HSE06 on r2SCAN+rVV10 geometries gives ZrO2 + 6.25 at.% Sn (cation basis), orthorhombic Pbca, antipolar (film constrained in plane to the (111) net of the polar phase, biaxially strained by -2%, own lowest-energy orientation, alloy modeled by one Zr30Sn2O64 SQS) (remark: not checked against measurements) a highest filled level relative to the polar Pca21 film's (aligned at the anions) of -0.12 eV and a lowest empty level relative to the polar Pca21 film's (aligned at the anions) of -0.12 eV.
HSE06 on r2SCAN+rVV10 geometries predicts that polar orthorhombic Hf0.5Zr0.5O2 (space group 29) with cation-site Y at 12.5% and compensating O vacancies on 3.12% of the O sublattice (film constrained in plane to the (001) net of the polar phase, biaxially strained by -2%, own lowest-energy orientation, alloy modeled by one Hf14Zr14Y4O62 SQS) (remark: not checked against measurements) has a highest filled level relative to the polar Pca21 film's (aligned at the anions) of -0.09 eV and a lowest empty level relative to the polar Pca21 film's (aligned at the anions) of -0.16 eV.
HSE06 on r2SCAN+rVV10 geometries gives In-doped Pbcn HfO2 (6.25 cat.% In) with compensating O vacancies on 1.56% of O sites (film constrained in plane to the (001) net of the polar phase, biaxially strained by 0%, own lowest-energy orientation, alloy modeled by one Hf30In2O63 SQS) (remark: not checked against measurements) a highest filled level relative to the polar Pca21 film's (aligned at the anions) of -0.26 eV and a lowest empty level relative to the polar Pca21 film's (aligned at the anions) of -0.54 eV.
HSE06 on r2SCAN+rVV10 geometries predicts that polar orthorhombic Hf0.5Zr0.5O2 (space group 29) with cation-site Gd at 12.5% and compensating O vacancies on 3.12% of the O sublattice (film constrained in plane to the (001) net of the polar phase, biaxially strained by 0%, own lowest-energy orientation, alloy modeled by one Hf14Zr14Gd4O62 SQS) (remark: not checked against measurements; 4f levels left out) has a highest filled level relative to the polar Pca21 film's (aligned at the anions) of 0.00 eV and a lowest empty level relative to the polar Pca21 film's (aligned at the anions) of 0.00 eV.